formula & symmetry & system & functional & remark & result \\
\hline
SiHCl adsorbed on Si-terminated C49-TiSi2(021) (axes a < c < b) & - & - & r2SCAN+rVV10//rev-vdW-DF2 & the same calculation in rev-vdW-DF2 missed its lab check & formation energy relative to SiH$_4$(g), HCl(g) and H$_2$(g) -1.60 eV \\
CH$_2$CCHCH_ads on ruthenium (10-15) & - & - & rev-vdW-DF2 & this method missed its lab check & E$_{form}$ using CH$_4$ gas and H$_2$ gas as references 2.80 eV \\
CH3NC adsorbed on Co(0001) & - & - & rev-vdW-DF2 & this method missed its lab check & formation energy relative to CH$_4$(g), NH$_3$(g) and H$_2$(g) 2.37 eV \\
interstitial F in amorphous In-Ga-Zn oxide (In:Ga:Zn = 2:1:1) & - & at a site where it rests at charge -1 as a fluoride ion, with F bonded to In at 2.21 Å, In at 2.25 Å, Fermi level at the conduction band minimum, against ½F2 & DD-PBE0 & a learned potential made the glass; not checked against measurements; one site in one model; includes a lasting rearrangement of the glass & ΔE$_f$ (charge -1) -3.37 eV \\
RhO(CH$_2$CHCH$_2$)_ads on rhodium (111) & - & - & r2SCAN+rVV10//rev-vdW-DF2 & the same calculation in rev-vdW-DF2 missed its lab check; the slab's lower magnetic state isn't used & formation energy referenced to solid Rh and gas-phase CH$_4$, H$_2$O and H$_2$ 3.50 eV \\
adsorbed TaI species on the N-terminated (10-11) facet of ε-phase TaN & - & - & rev-vdW-DF2 & this method missed its lab check & formation energy (reference species: Ta(s), HI(g), H$_2$(g)) -1.33 eV \\
COOH adspecies on the Si termination of Mo$_5$Si$_3$(110) & - & - & rev-vdW-DF2 & this method missed its lab check & formation energy relative to H$_2$O(g), CH$_4$(g) and H$_2$(g) 1.13 eV \\
interstitial O$_2$ molecule in InGaZnO$_4$ (amorphous, 270 K/ps cooling) & - & at a site beside a void where it rests at charge 0 as a triplet O2 molecule, with O bonded to In at 2.60 Å, and O bonded to Zn at 2.37 Å, Fermi level at the conduction band minimum, against O2 gas & HSE06 (relaxed in HSE06) & a learned potential made the glass; not checked against measurements, and a related check on crystals missed; without dispersion; one site in one model & ΔE$_f$ (charge 0) 1.36 eV; ΔE$_f$ (charge -1) 0.33 eV; ΔE$_f$ (charge -2) -0.28 eV \\
H2O/2OH defect from one additional water molecule in amorphous In-Ga-Zn-O (cation composition 1:3:6) & - & at a site beside a void where it rests at charge 0 as two hydroxyls, with O bonded to Ga at 1.94 Å, Zn at 1.97 Å, Zn at 2.25 Å, and O bonded to Zn at 1.95 Å, Zn at 1.97 Å, Fermi level at the conduction band minimum, against water vapour & DFT (r2SCAN) & a learned potential made the glass; not checked against measurements, and a related check on crystals missed; without dispersion; one site in one model & ΔE$_f$ (charge 0) -0.94 eV \\
Ni(EtCp) adsorbed on Ni-terminated δ-Ni2Si(100) (axes b < a < c) & - & - & rev-vdW-DF2 & this method missed its lab check & formation energy (reference species: Ni(s), CH$_4$(g), H$_2$(g)) 5.09 eV \\
O at an interstitial site in amorphous In-Ga-Zn oxide (In:Ga:Zn = 5:1:6 at. ratio) & - & site relaxing to a peroxide at q = 0, d(O–Zn) = 2.04 Å and d(O–In) = 2.22 Å on the first O, d(O–In) = 2.36, 2.44, 2.47 Å on the second, E$_F$ = E$_{CBM}$, μ_O = ½E(O$_2$) & HISS & a learned potential made the glass; not checked against measurements, and a related check on crystals missed; one site in one model & ΔE$_f$ (charge 0) 0.77 eV \\
substitutional N at the O site in a-InGaZnO with In:Ga:Zn = 1:3:2 & - & O site coordinated by one Ga (1.85 Å), two In (2.06, 2.12 Å) and one Zn (2.47 Å) in the pristine host, Fermi level at CBM, relative to ½N$_2$ and ½O$_2$ & hybrid DFT (HSE06) & a learned potential made the glass; not checked against measurements, and a related check on crystals missed; one site in one model & ΔE$_f$ (charge +1) 6.36 eV; ΔE$_f$ (charge -1) 3.62 eV \\
Al(CH$_2$CHCH$_2$)I adsorbed on the Al/Ni-terminated NiAl(110) surface & - & - & r2SCAN+rVV10//rev-vdW-DF2 & the same calculation in rev-vdW-DF2 missed its lab check & formation energy referenced to solid Al and gas-phase CH$_4$, HI and H$_2$ 0.85 eV \\
MoO$_2$(CH$_3$)F_ads on molybdenum (110) & - & - & optB88-vdW//rev-vdW-DF2 & the same calculation in rev-vdW-DF2 missed its lab check & formation energy relative to Mo(s), CH$_4$(g), HF(g), H$_2$O(g) and H$_2$(g) -3.36 eV \\
oxygen vacancy near the a-Al$_2$O$_3$/a-InGaZn$_4$O$_7$ interface & - & z = 2.1 Å into a-Al$_2$O$_3$ (z = 0 at interface 2), bonding neighbors: 3 Al, E$_F$ = 0 at the a-InGaZn$_4$O$_7$ VBM, O$_2$ molecules as chemical potential reference & HISS & one site in one model; a nearby site is lower; a lower state of another sort isn't counted; a lower structure may be missing; not checked against measurements & ΔE$_f$, charge state +2 -0.67 eV \\
SiFCH$_3$ on Si-terminated hexagonal MoSi$_2$(10-11) & - & - & rev-vdW-DF2 & this method missed its lab check & formation energy relative to CH$_4$(g), SiH$_4$(g), HF(g) and H$_2$(g) -1.85 eV \\
WF$_2$(ads) on Si-terminated WSi$_2$(112), tetragonal phase & - & - & rev-vdW-DF2 & this method missed its lab check; some starts fell apart, so it may be short-lived & formation energy (reference species: W(s), HF(g), H$_2$(g)) -1.27 eV \\
substitutional F on the O site in amorphous In-Zn-O (In:Zn = 1:5) & - & relative to half a molecule each of F$_2$ and O$_2$, electron chemical potential at the CBM, O site with original nearest neighbours Zn at 2.00, 2.11 Å and In at 2.15, 2.21 Å & DD-PBE0 & a learned potential made the glass; not checked against measurements; one site in one model & ΔE$_f$ (charge +1) -1.22 eV; ΔE$_f$ (charge -1) -0.23 eV \\
Al(iPr-amd)(CH3) adsorbed on Al-terminated θ-CuAl2(001) & - & iPr-amd: N,N'-diisopropylacetamidinate & rev-vdW-DF2 & this method missed its lab check & formation energy referenced to solid Al and gas-phase CH$_4$, NH$_3$ and H$_2$ 5.17 eV \\
substitutional N on the O site in amorphous Ga-Zn-O (Ga:Zn = 1:2) & - & where the host O had bonds of 1.87 Å to Ga and 1.99, 2.20 and 2.21 Å to Zn, Fermi level at the bottom of the conduction band, with respect to 1/2 N$_2$ and 1/2 O$_2$ & DFT (r2SCAN) & a learned potential made the glass; not checked against measurements, and a related check on crystals missed; one site in one model & ΔE$_f$ (charge -1) 3.39 eV \\
Ti(HCl)(NH2)CpCl2 adsorbed on N/Ti-terminated TiN(100) & - & - & rev-vdW-DF2 & this method missed its lab check; some starts fell apart, so it may be short-lived & formation energy relative to Ti(s), CH$_4$(g), HCl(g), NH$_3$(g) and H$_2$(g) -0.52 eV \\
SiHOC(CH$_3$)(CHC(CH$_3$)(O)) adsorbate on Ir(111) & - & - & optB88-vdW//rev-vdW-DF2 & the same calculation in rev-vdW-DF2 missed its lab check & formation energy relative to CH$_4$(g), H$_2$O(g), SiH$_4$(g) and H$_2$(g) 1.79 eV \\
titanium trialuminide & I4/mmm & neutral Al-site vacancy, Δμ$_i$ ≤ 0 and vacancy E$_f$ ≥ 0 as the only bounds on the rich limits, no limits from other compounds & optB86b-vdW on r2SCAN geometries & not checked against measurements & energy of formation at Ti-rich chemical potentials 1.90 eV; energy of formation at Al-rich chemical potentials 2.44 eV \\
adsorbed SiClF on the Si-terminated (011) surface of MnP-type RhSi (axis convention b < a < c) & - & - & optB88-vdW//rev-vdW-DF2 & the same calculation in rev-vdW-DF2 missed its lab check & formation energy relative to HF(g), SiH$_4$(g), HCl(g) and H$_2$(g) -3.26 eV \\